{"formula": "Cs2LiIrBr6", "sg": "P-3m1", "case": "(11-20) slab, film thickness 14.9 Å", "xc": "DFT (LDA)", "ionization potential (IP) [eV]": 5.28}
{"formula": "GdCr2Si2", "sg": "I4/mmm", "xc": "DFT (r2SCAN)", "electronic density of states near the Fermi level (within about 0.2 eV) [states/eV per atom]": 0.489, "DOS spin polarization near EF [%]": -10.80, "maximum local spin moment [μB]": 6.803}
{"formula": "Cd3Zn3Te2S2Se2", "sg": "Cm", "xc": "DFT-PBEsol", "remark": "doubtful: the gap is so narrow that the bands may be inverted", "hole effective mass mh* harmonically averaged over directions [mₑ]": 0.158}
{"formula": "Cd2STe", "sg": "I-42d", "xc": "Stillinger-Weber (force field)", "elastic stiffness coefficient c44 [GPa]": 29.95, "Hill-averaged Poisson ratio": 0.270, "vL (polycrystal) [km s⁻¹]": 3.942, "polycrystalline shear wave velocity [km s⁻¹]": 2.213, "θD from the mean sound velocity [K]": 238.5}
{"formula": "ZrSiO4", "sg": "I41/amd", "case": "Se substituting for O, 1 in 32", "xc": "r2SCAN+D3(BJ)-ATM", "remark": "doubtful: the cell isn't fully relaxed", "substitution energy E_sub [eV]": 7.01}
{"formula": "PdAu3In2", "sg": "C2/m", "case": "(100) slab, film thickness 5.9 Å", "xc": "hybrid DFT (HSE06)", "remark": "doubtful: the k-mesh, or the interpolation on it, may be too coarse", "E_vac − EF [eV]": 4.38}
{"formula": "D019 Ti3In", "case": "Bi-on-In substitution (Bi_In), site fraction 1/6", "xc": "DFT-PBEsol", "electronic density of states near the Fermi level (within about 0.4 eV) [states/eV per atom]": 1.208}
{"formula": "strontium orthostannate", "sg": "P42/ncm", "case": "Ru-on-Sn substitution (Ru_Sn), site fraction 1/4", "xc": "optB88-vdW", "M_tot per cell [μB]": 2, "maximum local spin moment [μB]": 1.333}
{"formula": "ordered Sr0.25Ca0.75O", "sg": "Pm-3m", "case": "Na-on-Sr substitution (Na_Sr), site fraction 1/4", "xc": "MGGAC", "M_tot per cell [μB]": 1.035, "maximum local spin moment [μB]": 0.094}
{"formula": "Tl2CrF6", "sg": "P-3m1", "case": "(10-11) slab, film thickness 10.4 Å", "xc": "WC", "E_vac − EF [eV]": 6.21}
{"formula": "Sr2Ir2CuSi3", "sg": "Amm2", "xc": "PET-OMat-S (machine-learned potential)", "E_f [eV per atom]": -0.66}
{"formula": "RuCu4Ni4", "sg": "I4/mmm", "xc": "rev-vdW-DF2", "net spin moment [μ_B/atom]": 0.36}